Computed values

β-phase Si3N4(0001) with surface group densities of 6.0 nm⁻² (NH2) and 6.0 nm⁻² (NH), reaction Hf-N-H* + SiH2I2 → Hf-N-SiH2I* + HI (next cycle's ligand exchange; following N-H* + HfCl4 → N-HfCl3* + HCl and then N-HfCl3* + NH3 → N-HfCl2(NH2)* + HCl and then N-HfCl2(NH2)* + NH3 → N-HfCl(NH2)2* + HCl and then N-HfCl(NH2)2* + NH3 → N-Hf(NH2)3* + HCl; the grafted Hf is bonded to one N and two NH2 of the surface), slab model with a 1.50 nm² lateral cell | rev-vdW-DF2//r2SCAN+rVV10 (remark: r2SCAN+rVV10 missed its lab check on barriers; a higher saddle may lie on the way) | surface reaction barrier from the adsorbed reactant, E_act 1.47 eV | ETS − E(separated reactants) -0.27 eV | ΔE‡_rev (adsorbed products) 1.88 eV | max(Ej − Ei) over all states i and later states j of the reaction path, including the desorbed state 1.80 eV
amorphous SiO2 with 4.1×10¹⁴ OH/cm², reaction O-[C3H9Si]* + MoO2Br2 → O-MoOBr2(O[C3H9Si])* at a full inhibitor layer of (dimethylamino)trimethylsilane (bound by SiMe3(NMe2) + H* → SiC3H9* + C2H7N; 2.8 per nm²), 1.45 nm² of surface per supercell | r2SCAN+rVV10 (remark: one patch of a glass that a learned potential made; the slab has a lower form) | transition-state Bader charge of the reacting Si atom 2.98 e | transition-state Bader charge of the reacting Mo atom 2.42 e
amorphous InGaZnO4 (cooled at 3 K/ps), O atom (bonded to 1 In, 1 Ga and 2 Zn; 2.85 Å from the defect) at an O vacancy (charge +2; the missing O was bonded to 3 Ga; nearest metals Ga at 1.7 Å, Ga at 2.1 Å, Ga at 2.7 Å, Ga at 2.7 Å and In at 3.3 Å) | r²SCAN (remark: not checked against measurements; a learned potential made the glass; includes a lasting rearrangement of the glass; without the cell's charged background, about 0.2 eV higher per unit of positive charge; with the core hole its sign may differ) | initial-state contribution to the O 1s binding energy shift from the average over O atoms in the defect-free film 0.10 eV | defect-induced initial-state shift in the O 1s binding energy of the same atom -0.07 eV
gaseous InMe(vinyl)⁺, singlet, cation of: methyl(vinyl)indium | ωB97X-D3(BJ) | zero-point vibrational energy 2.131 eV